r2SCAN ΔSCF on r2SCAN+rVV10 geometries gives a surface Ir atom (bonded to 9 Ir, and to C of the adsorbate; 0.2 Å above the adsorbate-free surface's top heavy atom) beside intact adsorbed CO on pristine Ir(111) (surface concentration Γ = 0.98 nm⁻²) a core-level Ir 4f7/2 binding energy (from the Fermi level, calibrated to one measured line) of 61.08 eV, a core-level Ir 4f7/2 binding-energy shift (relative to the substrate's own line) of 0.27 eV, an initial-state part of the Ir 4f7/2 shift (relative to the substrate's own line) of -0.07 eV and a final-state (screening) part of the Ir 4f7/2 shift (relative to the substrate's own line) of 0.34 eV.